DFT results

| crystal | space group | method | computed smallest direct gap [eV] |
|---|---|---|---|
| magnesite (MgCO3) | R-3c | DFT-HSE06 | 7.660 |
| Al2NP | R3m | PBE0 | 0.908 |
| Si3C5 | P-43m | B3PW91 | 2.865 |
| Bi4Mg4CaBa | P2/m | DFT-HSE06 | 0.969 |